compound, system, functional, remark, stable charge across the gap of amorphous InGaZn4O7 [e]
oxygen-vacancy–fluorine complex near the interface of an amorphous Al₂O₃ film on amorphous InGaZn₄O₇, "a-Al₂O₃ side of interface 2, d = 0.4 Å", HSE, one site in one model; shallow levels aren't counted, 1